DFT results

With DFT (PBEsol), we obtain for substitutional selenium on the tellurium site in A15 Nb3Te (6.25% Se doping) a density of electronic states g(E) within roughly 0.4 eV on either side of the Fermi level of 0.533 states/eV per atom. Calculations on Hf2TiC3 (P-3m1, trigonal) with DFT-LDA yield a density of electronic states g(E) within roughly 0.4 eV on either side of the Fermi level of 0.167 states/eV per atom. With DFT (PBEsol), we obtain for Ga substituting for B in ZrFe3B2 (P6/mmm) (1 in 12) a density of electronic states g(E) within roughly 0.4 eV on either side of the Fermi level of 0.848 states/eV per atom, a spin polarization near the Fermi level of -40.06 %, a net spin magnetic moment per cell of 15.55 μB and a highest spin magnetic moment among all atomic sites of 1.033 μB. With hybrid DFT (HSE06), we obtain for Hf11CdSi8 (I4/m, tetragonal) a density of electronic states g(E) within roughly 0.4 eV on either side of the Fermi level of 0.386 states/eV per atom. Calculations on substitutional iridium on the ruthenium site (site 1 of 2) in Ca2Ru2O7 (Imma, orthorhombic) (1 out of 8) with DFT (PBEsol) yield a density of electronic states g(E) within roughly 0.4 eV on either side of the Fermi level of 0.502 states/eV per atom, a spin polarization near the Fermi level of 2.30 %, a net spin magnetic moment per cell of 3.945 μB and a highest spin magnetic moment among all atomic sites of 1.200 μB. With DFT (r2SCAN), we obtain for substitutional ruthenium on the cobalt site in V2CoGa (P4/mmm, tetragonal) (1 out of 8) a density of electronic states g(E) within roughly 0.4 eV on either side of the Fermi level of 0.757 states/eV per atom, a spin polarization near the Fermi level of 11.58 %, a net spin magnetic moment per cell of 12.27 μB and a highest spin magnetic moment among all atomic sites of 1.606 μB. With DFT (PBEsol), we obtain for PdAu4SnAs2 (Immm, orthorhombic) a density of electronic states g(E) within roughly 0.4 eV on either side of the Fermi level of 0.430 states/eV per atom. Calculations on substitutional silver on the vanadium site in C15 TaV2 (Fd-3m, cubic) (1 out of 16) with hybrid DFT (HSE06) yield a density of electronic states g(E) within roughly 0.4 eV on either side of the Fermi level of 0.474 states/eV per atom.